First-principles data

formula; system; functional; largest principal self-force constant with all other atoms frozen [eV/Å²]; on-site IFC (intermediate axis, other atoms fixed) [eV/Å²]; on-site IFC (softest axis, other atoms fixed) [eV/Å²]
A-lanthanum sesquioxide; Hf incorporated on the La sublattice neighboring an O interstitial, charge +1, at a 6-fold site of O, C1 symmetry, atom: the defect's O, with 1 O, 1 Hf and 3 La as neighbours; DFT-r2SCAN; 27.8; 9.38; 5.07